{"formula": "Hf₂PdSb₃", "sg": "P4̄m2", "xc": "PBEsol", "compression modulus [GPa]": 115}
{"formula": "BaTa2O6", "sg": "Pbam", "xc": "derived from a search for surface states (r2SCAN)", "remark": "may differ on a face or cut of like energy", "surface band gap as a percentage of the bulk gap at the semi-local level [%]": 96}
{"formula": "CsBiO₂", "sg": "C2/c", "xc": "r2SCAN", "crystal density [g/cc]": 6.32, "formation energy ΔEcp relative to the most competing phases [meV per atom]": -16, "cohesive energy Ec [eV atom⁻¹]": 3.62}
{"formula": "SnIr₂O₆", "sg": "C2/m", "xc": "r2SCAN+rVV10", "net magnetization [Bohr magnetons per atom]": 0.00}